r2SCAN+SOC run on Sc₅Pd₄Zn (space group P4/mmm), neutral Pd vacancy (site 2 of 2), 40-atom cell, from the pure elements (remark: doubtful: it includes the strain energy of another functional's geometry) finished: energy of formation = 2.38 eV
SOGGA11 run on K₃ZrTa₂O₉ (space group P3̄m1), neutral K vacancy (site 1 of 2), 45-atom cell finished: density of states within about 0.4 eV of the Fermi energy = 0.487 states/eV per atom
LDA run on HgZn₇SeTe₇ (space group Pm), Bi substituting for Te (site 3 of 7), 1 in 14 (remark: doubtful) finished: net spin magnetisation per cell = 0.321 Bohr magnetons, maximum local spin moment = 0.103 Bohr magnetons
r2SCAN run on Hf₂Ta₂C₃ (space group P1̄), neutral interstitial C, 35-atom cell finished: density of states within about 0.4 eV of the Fermi energy = 0.255 states/eV per atom